Calculated properties

| Formula | Symmetry | System | Functional | Result | expt. |
|---|---|---|---|---|---|
| antiperovskite Ca3SnO | - | - | DFT (PBEsol) | shear modulus (Hill average) 49.63 GPa; Young's modulus (Hill average) 116.6 GPa; elastic constant C11 118.0 GPa; elastic constant C12 30.52 GPa; elastic constant C44 53.99 GPa | - |
| Pd2Ni2GeSi3 | Pm | +1% biaxial strain in the (001) plane | SevenNet-l3i5 (machine-learned potential) | volume 14.1 Å³ per atom | - |
| Zr2V3N5 | R-3m | - | DFT (PBE) | net moment 0.02 μB per atom | - |
| Rb3VTi7O17 | Cm | - | PBE+U | computed gap between filled and empty bands at the mesh's k-points, which can be wider than the band gap (0 if under 0.1 eV) 1.37 eV | - |
| In2AsSb | P-4m2 | - | DFT (PBE) | energy of formation -0.16 eV per atom | - |
| SiC | P63/mmc | - | DFT (PBEsol) | energy of formation 0.44 eV per atom | SiC (β, F-43m): formation enthalpy = -66.88 kJ/mol (298 K) |
| TiO2(B) | C2/m | - | PBE+U | computed band gap 3.18 eV | band gap = 3.0 eV (TiO2 (B), n-type) |
| Hf2S3Se | - | sheet, +0.75% uniaxial strain in its plane, at right angles to a shortest lattice vector | HSE06@PBE | computed smallest direct gap 1.889 eV | - |
| NbMo | R-3m | - | r2SCAN meta-GGA | density 9.118 g/cm³; mean distance to the nearest neighbour 2.734 Å; lattice constant a 3.100 Å; lattice constant c 12.40 Å; shortest distance from Mo to another atom 2.734 Å | - |
| KBiZr2O6 | Pmm2 | at 2.5 GPa | AM05 | computed band gap 3.31 eV | - |
| Na2BiVO6 | R3 | on the lattice of Na2BiNbO6 | HSE06 hybrid DFT | computed smallest direct gap 2.076 eV | - |
| SnSi2 | Imma | +1.5% shear strain between [100] and [001] | SevenNet-l3i5 (machine-learned potential) | energy relative to the unstrained cell 0.682 meV/atom; shear stress 0.589 GPa | - |